crystal; symmetry; system; method; remark; result; experiment
Al₃Fe₂Ni₃; Amm2, #38; -; EAM (force field); -; volume per atom 12.8 Å³ per atom; -
SrPtAl3; Fmm2; -; r²SCAN+SOC; -; density of electronic states g(E) within roughly 0.4 eV on either side of the Fermi level 0.434 states/eV per atom; -
2H-gallium(II) sulfide; -; Ga-site Sb, 1 in 16; TASK; -; "calculated widest DOS gap near the Fermi level EF 1.363 eV; calculated gap between the highest occupied and lowest unoccupied levels 1.363 eV"; undoped GaS (P63/mmc): band gap 2.5 eV
BPd₆; C2/c, #15; neutral H interstitial, 42-atom cell, B-rich; r²SCAN; -; formation energy E_f -0.07 eV; -
Cs₂MgSn; Cmcm, #63; -; r²SCAN; -; calculated band gap 0.54 eV; -
Ir₅Rh₃; Cmmm, #65; Rh-site Ag (next to 10 Ir and 2 Rh), 1 in 12; r²SCAN+SOC; -; density of electronic states g(E) within roughly 0.4 eV on either side of the Fermi level 1.061 states/eV per atom; -
Cd₃Se₂Te₃Zn₂; Cm, #8; Cd-site Hg (next to 4 Se), 1 in 9; AM05; doubtful: it includes the strain energy of another functional's geometry; energy of substitution 0.73 eV; -
GeYZn; P6₃/mmc, #194; Zn-site In, 25% In; r²SCAN; -; "lattice constant a 4.198 Å; lattice parameter c 16.66 Å; mean distance between the dopant and its 3 nearest neighbours 2.639 Å; relative variation of the volume per atom 5.272 %"; -